Simulation summary

| Compound | Space group | Case | Functional | Result | expt. |
|---|---|---|---|---|---|
| B2H6 (diborane) | C2/m, #12 | - | r2SCAN+D4 | net spin moment 0.0 Bohr magnetons per atom | - |
| lead tin telluride (PbSn4Te5) | I4/mmm, #139 | - | r2SCAN+rVV10 | net spin moment 0.0 Bohr magnetons per atom | - |
| potassium dysprosium copper sulfide (K2Dy4Cu4S9) | C2/m, #12 | - | PBE | formation energy per atom -1.4 eV/atom | - |
| calcium cobalt iron oxide (Ca2CoFeO6) | P2_1/c, #14 | - | r2SCAN+U | net spin moment 0.7 Bohr magnetons per atom | - |
| lithium gallium tin fluoride (LiGaSnF6) | Pc, #7 | - | r2SCAN | energy above the convex hull of competing phases 46 meV per atom | - |
| LiLaTiO4 | P4/nmm | - | PBE | net spin moment 0.0 Bohr magnetons per atom | - |
| chromium vanadium fluoride (CrVF4) | C2/m, #12 | - | r2SCAN | formation energy per atom -2.9 eV/atom | - |
| OsPTe | P2_1/c, #14 | - | PBE | calculated VBM–CBM gap 1.2 eV | - |
| K2NaInP2 | Ibam | - | r2SCAN+rVV10 | calculated density 2.86 g/cm³; energy above the convex hull of competing phases -54 meV per atom; energy of cohesion 2.70 eV/atom | K2NaInP2 (phase not stated): density = 2.813 g/cm³ (orthorhombic, X-ray density) |
| cesium thallium tin selenide (CsTlSn2Se6) | P-31m, #162 | - | HSEsol | V/N 34 Å³/atom | - |
| LiOH·3H2O | Cc, #9 | - | r2SCAN+D4 | V/N 8 Å³/atom | - |
| potassium lutetium telluride (KLuTe2) | R-3m, #166 | - | PBE | calculated density 5.56 g/cm³; energy above the convex hull of competing phases -125 meV per atom; energy of cohesion 3.80 eV/atom | - |
| WHfSiO7 | P6_3mc, #186 | - | PBE | V/N 20 Å³/atom | - |
| TiLiOF3 | Pna2_1, #33 | - | r2SCAN | net spin moment 0.0 Bohr magnetons per atom | - |
| aluminum chromium fluoride (AlCrF6) | R-3, #148 | double counting: following, kelvin: 600 | PBEsol+DMFT at 600 K, paramagnetic | PM-phase electronic gap within DMFT 4.8 eV; max. long-lived local moment mz (DMFT, PM phase) 2.9 Bohr magnetons; largest DMFT instantaneous on-site magnetic moment (z component) 3.03 Bohr magnetons | - |
| Ta-Cu-Ga compound Ta2Cu3Ga | P6_3/mmc, #194 | - | PBE | V/N 14 Å³/atom | - |
| NH4PCl4 | P-1, #2 | - | r2SCAN+D4 | formation energy per atom -0.7 eV/atom | - |
| Pb2FeReO6 | I4/mmm | - | r2SCAN+U | formation energy per atom -1.6 eV/atom | - |
| BaPtO3 (barium platinate) | P6_3mc, #186 | - | r2SCAN | calculated density 8.07 g/cm³; energy above the convex hull of competing phases -55 meV per atom; energy of cohesion 4.96 eV/atom | - |
| lanthanum yttrium osmium phosphide (LaYOs4P4) | P4/mmm, #123 | - | r2SCAN | formation energy per atom -0.9 eV/atom | - |
| Cs2Te | P42/mnm | - | r2SCAN | calculated VBM–CBM gap 1.6 eV | Cs2Te (Pnma): band gap = 3.3 eV |
| strontium nickel boride (SrNi12B6) | R-3m, #166 | - | PBE | calculated density 7.19 g/cm³; energy above the convex hull of competing phases -68 meV per atom; energy of cohesion 5.41 eV/atom; D(EF) 0.50 per eV per atom | - |
| Y-Os-Ir compound YOsIr | Imma, #74 | - | r2SCAN | formation energy per atom -0.6 eV/atom | - |
| braggite (Pt3PdS4) | - | - | r2SCAN | calculated density 9.92 g/cm³; energy above the convex hull of competing phases 23 meV per atom; energy of cohesion 4.62 eV/atom | - |
| cesium nickel iron oxide (Cs2NiFeO4) | P-1, #2 | - | r2SCAN+U | formation energy per atom -1.3 eV/atom | - |
| Mn2VO4 | Imma | double counting: following, kelvin: 600 | PBEsol+DMFT at 600 K | relative spectral weight of the magnetic ions at the poorer edge of that gap 84 % | - |
| MnSe (manganese selenide) | Pnma, #62 | - | PBE | net spin moment 0.5 Bohr magnetons per atom | - |
| lithium palladium telluride (LiPdTe) | P4/nmm, #129 | - | r2SCAN+rVV10 | formation energy per atom -0.7 eV/atom | - |
| Pd-Cd compound Pd3Cd | I4/mmm, #139 | NSP calculation | r2SCAN | V/N 16 Å³/atom | - |
| zinc blende ZnSe | - | - | HSEsol | calculated direct band gap 2.35 eV; calculated density 5.36 g/cm³; energy above the convex hull of competing phases -509 meV per atom | band gap = 2.82 eV (zincblende, direct), density = 5.26 g/cm³ (theoretical density) |
| LuAlO3 (LuAP) | Cmcm, #63 | - | PBE | V/N 10 Å³/atom | - |
| Ta2BAs2 | P-3m1, #164 | - | r2SCAN+rVV10 | V/N 17 Å³/atom | - |